DFT-r2SCAN run on BeO (beryllia) (P6_3mc), (10-10) IDB*, in-plane biaxial strain of −2% (negative = compressive) (remark: not checked against measurements) finished: fault energy per unit area = 289 mJ/m²
r2SCAN with an RPA correction run on ZnS (zinc sulphide) (F-43m), (111) intrinsic stacking fault (remark: the same calculation in r2SCAN missed its lab check) finished: fault energy per unit area = 7.1 mJ/m²
PBEsol on r2SCAN geometries run on BN (F-43m), coherent twin boundary on (111), a rotation twin (remark: not checked against measurements) finished: fault energy per unit area = 77.2 mJ/m²
PBEsol on r2SCAN geometries run on InP (F-43m), intrinsic stacking fault on (111), in a short supercell (remark: the same calculation in r2SCAN missed its lab check on alloys) finished: fault energy per unit area = 18.6 mJ/m²
PBEsol on r2SCAN geometries run on Os (osmium) (P6_3/mmc), cubic stacking band of 4 layers on (0001), two-interface total (remark: not checked against measurements) finished: fault energy per unit area = 1566 mJ/m²
PBEsol on r2SCAN geometries run on AlSb (aluminum antimonide) (F-43m), (110) APB, ε_zz = −3% (z ∥ plane normal), enthalpy at the corresponding fixed σ_zz (remark: not checked against measurements) finished: fault energy per unit area = 411 mJ/m²
PBEsol on r2SCAN geometries run on GaSb (gallium antimonide) (F-43m), (111) intrinsic stacking fault, ε_zz = −3% (z ∥ plane normal), enthalpy at the corresponding fixed σ_zz (remark: not checked against measurements) finished: fault energy per unit area = 59.3 mJ/m²
DFT-r2SCAN run on ISF on (111) in a chemically disordered fcc Cu0.75Au0.25 alloy, without solute segregation (remark: this method missed its lab check) finished: stacking fault energy = 44.4 mJ/m²
PBEsol on r2SCAN geometries run on CuBe (Pm-3m), (112) APB, R = 1/2[11-1] (remark: the same calculation in r2SCAN missed its lab check) finished: fault energy per unit area = 369 mJ/m²
LDA on r2SCAN geometries run on GaN (P63mc), I2 stacking fault on (0001), with 2×10²⁰ free holes per cm³ (remark: not checked against measurements) finished: fault energy per unit area = 39.8 mJ/m²
DFT-r2SCAN run on AlN (aluminum nitride) (P6_3mc), (0001) I2 intrinsic stacking fault, ε_zz = −3% (z ∥ plane normal), enthalpy at the corresponding fixed σ_zz (remark: not checked against measurements) finished: fault energy per unit area = 316 mJ/m²
LDA on r2SCAN geometries run on InAs (indium(III) arsenide) (F-43m), (112) APB, laterally translated relative to the ideal structure, mean value for the two inequivalent boundaries (remark: not checked against measurements; the two boundaries charge each other, so it depends on their spacing) finished: fault energy per unit area = 511 mJ/m²
LDA on r2SCAN geometries run on GaP (gallium(III) phosphide) (F-43m), coherent twin interface on the (111) plane, rotation twin, n = 10×10²⁰ cm⁻³ (remark: not checked against measurements) finished: fault energy per unit area = 12.1 mJ/m²
RPBE on r2SCAN geometries run on hcp Ru0.833W0.167 random alloy with an I2 stacking fault on (0001), without solute segregation (remark: the same calculation in r2SCAN missed its lab check) finished: stacking fault energy = 453 mJ/m²
PBEsol on r2SCAN geometries run on Pt3Ti (Pm-3m), SESF on the (111) plane, two neighbouring planes each slipped by 1/3[-1-12] (remark: the same calculation in r2SCAN missed its lab check) finished: fault energy per unit area = -76.3 mJ/m²
DFT-r2SCAN run on intrinsic stacking fault on (111) in a random diamond-cubic Si0.833Sn0.167 alloy, without solute segregation (remark: this method missed its lab check) finished: stacking fault energy = 44.2 mJ/m²
DFT-r2SCAN run on Zn (zinc) (P6_3/mmc), growth-type intrinsic stacking fault (I1) on (0001) (remark: not checked against measurements) finished: fault energy per unit area = 58.0 mJ/m², unrelaxed fault energy = 53.8 mJ/m²
HSE06 on r2SCAN geometries run on Si (silicon) (P6_3/mmc), (0001) I2 intrinsic stacking fault finished: fault energy per unit area = -70.9 mJ/m²
HSE06 on r2SCAN geometries run on SiC (silicon carbide) (F-43m), (110) APB, 2% biaxial in-plane compression, following lateral sliding out of the ideal configuration (remark: not checked against measurements) finished: fault energy per unit area = 2346 mJ/m²
HSE06 on r2SCAN geometries run on Ge (germanium) (Fd-3m), (111) intrinsic stacking fault, in-plane biaxial strain of −2% (negative = compressive) (remark: not checked against measurements) finished: fault energy per unit area = 51.8 mJ/m²
LDA on r2SCAN geometries run on ZnTe (zinc telluride) (F-43m), (110) APB, translated parallel to the fault from the ideal position, 2×10²⁰ valence-band holes per cm³ (remark: not checked against measurements) finished: fault energy per unit area = 1076 mJ/m²
DFT-r2SCAN run on Cd (cadmium metal) (P6_3/mmc), coherent twin interface on the (10-12) plane, with an in-plane translation away from the ideal structure (remark: not checked against measurements) finished: fault energy per unit area = 83.2 mJ/m²
DFT-r2SCAN run on CuZn (Pm-3m), (112) APB, R = 1/2[11-1] (remark: this method missed its lab check) finished: fault energy per unit area = 125 mJ/m²
DFT-r2SCAN run on the intrinsic stacking fault on (111) in a random fcc Ag0.75Mg0.25 alloy, without segregation (remark: this method missed its lab check) finished: stacking fault energy = 4.3 mJ/m²
HSE06 on r2SCAN geometries run on InN (indium(III) nitride) (P6_3mc), (10-10) IDB*, ε_zz = −3% (z ∥ plane normal), enthalpy at the corresponding fixed σ_zz (remark: not checked against measurements) finished: fault energy per unit area = 230 mJ/m²
RPBE on r2SCAN geometries run on Zr (P63/mmc), I2 stacking fault on (0001), under 3% compressive strain along the plane's normal, counting the work against that constant stress (remark: not checked against measurements) finished: fault energy per unit area = 240 mJ/m²
DFT-r2SCAN run on BAs (F-43m), coherent twin boundary on (111), a rotation twin, under 3% tensile strain along the plane's normal, counting the work against that constant stress (remark: not checked against measurements) finished: fault energy per unit area = -1.4 mJ/m²
HSE06 on r2SCAN geometries run on GaAs (gallium(III) arsenide) (F-43m), embedded four-layer slab with hexagonal stacking on (111), two-interface total (remark: not checked against measurements) finished: fault energy per unit area = 93.4 mJ/m²
PBEsol on r2SCAN geometries run on Ru (ruthenium metal) (Fm-3m), extrinsic stacking fault (ESF) on (111) (remark: not checked against measurements) finished: fault energy per unit area = -408 mJ/m²
PBEsol on r2SCAN geometries run on AlAs (aluminum arsenide) (F-43m), coherent twin interface on the (111) plane, rotation-type twin, compressed by 3% perpendicular to the fault plane, constant-stress enthalpy including the work term (remark: not checked against measurements) finished: fault energy per unit area = 11.9 mJ/m²
DFT-r2SCAN run on BP (boron phosphide) (F-43m), embedded four-layer slab with hexagonal stacking on (111), two-interface total (remark: not checked against measurements) finished: fault energy per unit area = 182 mJ/m², unrelaxed fault energy = 210 mJ/m²
RPBE on r2SCAN geometries run on CoAl (Pm-3m), antiphase boundary on (110), with a shift of 1/2[1-11], after sliding sideways from the ideal structure, under 3% compressive strain along the plane's normal, counting the work against that constant stress (remark: the same calculation in r2SCAN missed its lab check) finished: fault energy per unit area = 1174 mJ/m²